## LiPN<sub>2</sub> [No. 122]
PBE results
lattice constant a: 4.560 Å
lattice constant c: 7.322 Å
measured: a = 4.575, c = 7.118 Å

## Al<sub>2</sub>GaIn<sub>2</sub>ScN<sub>6</sub> [No. 8]
PBEsol0 results
remark: doubtful: it includes the strain energy of another functional's geometry
energy of mixing from ScGa3Al2N6 and ScIn3Al2N6 in the Cm structure: 1.396 meV/atom

## Mo [Im-3m], (111) surface, 6.3 Å film
PBE results
remark: doubtful: it includes the strain energy of another functional's geometry
surface energy: 3.14 J/m²
measured: Mo (Im-3m): mean surface energy 1.96 J/m² (solid at melting point)

## InGaAl2O6 [P-3m1], Cd substituting for Al, 1 in 8
PBEsol results
substitution energy: 7.50 eV